First-principles data

crystal  space group  theory  result
Sc2MgCoC  P4/mmm  r2SCAN meta-GGA  number of electrons per f.u. not assigned to any atom 0.83
Mn4GaAl3  Pmmm  r2SCAN meta-GGA  11 component of the elastic stiffness tensor in Voigt notation 122 GPa; 12 component of the elastic stiffness tensor in Voigt notation 71.6 GPa; 13 component of the elastic stiffness tensor in Voigt notation 69.1 GPa; 22 component of the elastic stiffness tensor in Voigt notation 193 GPa; 23 component of the elastic stiffness tensor in Voigt notation 52.8 GPa; 33 component of the elastic stiffness tensor in Voigt notation 194 GPa
C17H18N2O  P-1  r2SCAN+rVV10  avg. Bader charge (C) 0.10 e; avg. Bader charge (H) 0.08 e; avg. Bader charge (O) -1.23 e; avg. Bader charge (N) -0.90 e
Ho3Os4Si13  Pm-3n  r2SCAN meta-GGA  DOS at the Fermi level 0.27 per eV per atom